compound	space group	functional	ΔE_f [eV/atom]
H₃TeSBr₃	P1	r2SCAN+rVV10	-0.23
Sr₂MnSnCl₈	P2/m	r2SCAN+U+rVV10	-2.05
CuPtGaO₄	Imma	r2SCAN meta-GGA	-1.11
Ba₂N₂I	C2/c	r2SCAN+rVV10	-1.25
CsBaPuBr₆	P3̄1c	r2SCAN+U	-2.17
ZrAgIn	P6̄m2	r2SCAN meta-GGA	-0.24
CaLaMo2O6	Pm	r2SCAN+U	-2.79
KNpTeSe	R3m	r2SCAN+rVV10	-1.59
Na2CoTeO6	Cc	r2SCAN+U	-1.47
C₁₂H₉MnO₃S	P2₁/m	r2SCAN+rVV10	-0.20
La₃Rh₂In₃Ge	P6̄2m	r2SCAN meta-GGA	-0.73
Ra₂LuNbO₆	Fm3̄m	r2SCAN meta-GGA	-3.34
HfTa₅Ru₆	Cmmm	r2SCAN meta-GGA	-0.43
Mg₁₂In₅Ga₂	C2/m	r2SCAN meta-GGA	-0.07
Ca2CuAlO5	Ima2	r2SCAN meta-GGA	-2.55
Cu₅GeP	P4/mmm	r2SCAN meta-GGA	-0.02
C₁₈H₁₀F₂N₂O₄	P2₁/c	r2SCAN+rVV10	-0.26
TlAgSnF₆	P312	r2SCAN meta-GGA	-2.25
Ra5Al5Pb	P-6m2	r2SCAN meta-GGA	-0.30
Ga₂₇As₂₆N	F4̄3m	r2SCAN meta-GGA	-0.43
BaPr₂CuO₅	P4/mbm	r2SCAN+U	-2.90
Tl3SbBr6	P21/c	r2SCAN+rVV10	-0.84
Sr₂Ca₆PtAg	Fm3̄m	r2SCAN meta-GGA	-0.29
C6H15N3O7	P21	r2SCAN+rVV10	-0.54